| compound | symmetry | method | magnetization M [μB per atom] |
|---|---|---|---|
| VZrB4 | Cmmm, orthorhombic | r2SCAN | 0.00 |
| LaAl2B3O9 | P321, trigonal | r2SCAN | 0.00 |
| Pd2CoS4 | Fd-3m, cubic | r2SCAN | 0.15 |
| VNbTl2Br6 | P21/m, monoclinic | r²SCAN+U+rVV10 | 0.00 |
| WHgO4 | C2/c, monoclinic | PBE | 0.00 |
| LuCuMg3S5 | P3m1 | HSEsol | 0.00 |
| AlHg2CsS4 | I-42d, tetragonal | PBE | 0.00 |
| ZrCs2As2 | Ibam, orthorhombic | r²SCAN+rVV10 | 0.00 |